Computed values

V3CAs [Cmcm], compare: mixture by DFT-LDA => calculated LDA band gap 0.00 eV